crystal, case, functional, remark, result
Ru(CO)5* + O* → Ru(CO)4* + CO2* step on the (0001) surface of Ru, -, harmonic transition-state theory on r2SCAN+rVV10//rev-vdW-DF2, "the same calculation in rev-vdW-DF2 missed its lab check on barriers; a ligand is bound by another atom than usual; the barrier may be far too high, as the path may not begin at the reactant's lowest pose; the path's real top is probably higher; only an estimate, as no saddle converged", "log₁₀(k_1/s⁻¹), forward step, per site with θ = 1 for each adsorbed reactant, T = 200 °C -6.1; log₁₀(k_1/s⁻¹), forward step, per site with θ = 1 for each adsorbed reactant, T = 300 °C -2.9; log₁₀(k_1/s⁻¹), forward step, per site with θ = 1 for each adsorbed reactant, T = 400 °C -0.7; common logarithm of the rate constant of the back reaction in s⁻¹ per site, at 300 °C and unit coverages 8.5"
SiFI3(a) → SiI3(a) + F(a) on CoSi2(110)-Co/Si, -, harmonic transition-state theory on r2SCAN+rVV10//rev-vdW-DF2, "the same calculation in rev-vdW-DF2 missed its lab check on barriers; the path may rise further; only an estimate, as no saddle converged; further bonds break past the saddle", "log10 of the forward rate constant in s⁻¹ at 200 °C 12.1; log10 of the forward rate constant in s⁻¹ at 300 °C 12.1; log10 of the forward rate constant in s⁻¹ at 400 °C 12.1; common logarithm of the rate constant of the back reaction in s⁻¹ per site, at 300 °C and unit coverages 3.4; log10 of the reactive sticking coefficient at 300 °C 0.0"
the reaction CH2CH* + O* → C2H2* + OH* on Rh(100), -, harmonic transition-state theory on optB88-vdW//rev-vdW-DF2, "the same calculation in rev-vdW-DF2 missed its lab check on barriers; a lower path, on which other bonds change too, may exist", "log₁₀(k_1/s⁻¹), forward step, per site with θ = 1 for each adsorbed reactant, T = 200 °C 0.9; log₁₀(k_1/s⁻¹), forward step, per site with θ = 1 for each adsorbed reactant, T = 300 °C 3.0; log₁₀(k_1/s⁻¹), forward step, per site with θ = 1 for each adsorbed reactant, T = 400 °C 4.5; common logarithm of the rate constant of the back reaction in s⁻¹ per site, at 300 °C and unit coverages -2.2"
(CH3)3CNH2* → CH3C(CH2)(CH3)NH2* + H* on Ir(111) precovered with 7.8 CO/nm², slab cell with a surface area of 1.03 nm², harmonic transition-state theory on rev-vdW-DF2, "this method missed its lab check on clean surfaces' barriers; the layer rearranges into a higher form than its reference, and a lower one may exist; may be too fast, as any rise to the separated fragments isn't counted", "log10 of the forward rate constant in s⁻¹ at 200 °C 1.4; log10 of the forward rate constant in s⁻¹ at 300 °C 3.3; log10 of the forward rate constant in s⁻¹ at 400 °C 4.7; log10 of the reactive sticking coefficient at 300 °C, neglecting site blocking by the layer -8.4"
MoO2Cl2* → MoO2Cl* + Cl* on Mo(321) precovered with 12.6 NH/nm², slab cell with a surface area of 1.11 nm², harmonic transition-state theory on r2SCAN+rVV10//rev-vdW-DF2, "the same calculation in rev-vdW-DF2 missed its lab check on clean surfaces' barriers; a bond is so stretched that an adsorbate may be little more than its pieces; it may split as it lands; the saddle has no imaginary mode on a rigid slab; may be too fast, as any rise to the separated fragments isn't counted", log10 of the forward rate constant in s⁻¹ at 200 °C 11.3; log10 of the forward rate constant in s⁻¹ at 300 °C 11.5; log10 of the forward rate constant in s⁻¹ at 400 °C 11.6